First-principles data

[LAK on r²SCAN geometries] amorphous indium zinc oxide with an atomic In:Zn ratio of 1:3, Zn atom (bonded to 4 O; 2.36 Å from the defect) at interstitial H (charge +1; as a hydroxyl; nearest metals Zn at 2.4 Å, Zn at 2.5 Å, Zn at 2.5 Å, Zn at 2.5 Å and In at 2.6 Å) (remark: such values missed their lab check; a learned potential made the glass): ⁶⁷Zn C_Q = -25.8 MHz
[r²SCAN+rVV10//rev-vdW-DF2] Pt(acac)2 adsorbed on Si-terminated PtSi(011) (axes b < a < c), acac: acetylacetonate (remark: the same calculation in rev-vdW-DF2 missed its lab check on binding energies): ΔG of adsorption at 200 °C and a pressure of 10 Pa, harmonic adsorbate model = -1.24 eV, ΔG of adsorption at 300 °C and a pressure of 10 Pa, harmonic adsorbate model = -0.95 eV, ΔG of adsorption at 400 °C and a pressure of 10 Pa, harmonic adsorbate model = -0.67 eV
[RPBE//rev-vdW-DF2] elementary step MoOCl₄* → MoCl₄* + O* on H-covered Mo(110) with 10.7 preadsorbed H atoms per nm², A = 1.12 nm² (remark: an adsorbed state may be short-lived; it may split as it lands; the layer rearranges into a higher form than its reference, and a lower one may exist; no saddle, as the path falls straight to the products): peak energy of the proposed reaction pathway with respect to the adsorbed reactant = 0.19 eV
[r²SCAN+rVV10] clean (001) surface of silicon with 2×1 periodicity, reaction SiHCl(g) → SiHCl* (addition to dangling bonds; the Si atom bridges the two sites) at the two atoms of one dimer (bare Si and bare Si), surface supercell of 2.36 nm²: Si–Si interatomic distance in the product geometry, shorter of the two new bonds = 2.32 Å, d(Si–Si) in the product, longer of two new bonds = 2.32 Å
[ωB97X-D3(BJ)] gaseous AsMe2Ph⁺, doublet, cation of: dimethyl(phenyl)arsine: As partial atomic charge (Hirshfeld) = 0.49 e, net charge on each methyl ligand from Hirshfeld population analysis = 0.13 e, Hirshfeld charge on the phenyl ligand = 0.24 e, Hirshfeld spin population on the As atom = 0.62, Hirshfeld spin on each CH₃ ligand = 0.09, Hirshfeld spin population on the phenyl ligand = 0.21
[r2SCAN] InGaZnO₄ (P2/m), P substitutional on O (PO), row-type Ga/Zn order, net charge +1, at the O position 1.90 Å from 2 Ga and between 1.99 and 2.34 Å from 2 Zn: net Bader charge of one oxygen atom located 1.7 Å from the centre of the defect = -1.40 e, net Bader charge of one zinc atom located 2.1 Å from the centre of the defect = 1.09 e, average partial charge from Bader analysis of 2 gallium atoms 2.3 Å away from the defect center = 1.67 e, average partial charge from Bader analysis of 2 oxygen atoms 2.9 Å away from the defect center = -1.30 e, net Bader charge of one zinc atom located 3.1 Å from the centre of the defect = 1.30 e, net Bader charge of one indium atom located 3.1 Å from the centre of the defect = 1.94 e
[RPBE//rev-vdW-DF2] MoCl₅/MoSi₂(112) adsorption system (tetragonal phase, Si-terminated, 16.9 Si/nm² preadsorbed), A = 1.24 nm² (remark: the same calculation in rev-vdW-DF2 missed its lab check on clean surfaces; the surface itself rearranges; the layer rearranges into a lower form than its reference; an adsorbed state may be short-lived; the layer has a lower arrangement that the search missed): adsorption energy difference from the bare surface (positive if weaker) = 0.09 eV
[HSE06] α-Al₂O₃ (R-3c), Pd substitutional on Al (PdAl), total magnetization (μB): 1 for q = 0, 2 for q = -1 (remark: the carrier changes its orbital on the way; such barriers missed their lab check, and real ones can be far lower): classical electron capture barrier at charge 0 from the configuration coordinate diagram = 1.43 eV, Marcus activation energy for electron capture by the defect in charge state 0 = 1.66 eV, hole capture barrier from Marcus theory (initial charge state -1) = 0.83 eV